Computed values

orthorhombic BaSiO<sub>3</sub> in P2<sub>1</sub>2<sub>1</sub>2<sub>1</sub>, P<sub>Si</sub> defect by DD-RSH-CAM => ε(+/−) − E<sub>v</sub> 6.83 eV, E<sub>c</sub> − ε(+/−) 1.78 eV
O1-NiO2 in P-3m1, O vacancy by r2SCAN+rVV10 with HSE06 band edges => zero-phonon line (ZPL) for electron capture at q = +1 1.55 eV, E<sub>rel</sub> (e⁻ capture at q = +1) 0.12 eV, vertical emission energy for radiative electron capture by the +1 state 1.43 eV, full width at half maximum of the emission band at room temperature for electron capture at charge +1 0.18 eV
ZnTe in F-43m, N on Te's site next to P on Te's site by HSE06 (remark: the host may rearrange around N_Te–P_Te(+2); shallow levels aren't counted) => highest stable q 2 e
Li2CeP2 in P-3m1, (10-11) surface, ending in Li over P, from the bulk band edges by r2SCAN => CBM depth below vacuum 3.54 eV